Simulation summary

| Crystal | Symmetry | Case | Functional | Remark | Shortest center-to-vertex distance in the O coordination polyhedron [Å] |
|---|---|---|---|---|---|
| tetragonal tungsten trioxide | #130 | under uniaxial strain of +3% in the [110] direction | r2SCAN | doubtful | 1.744 |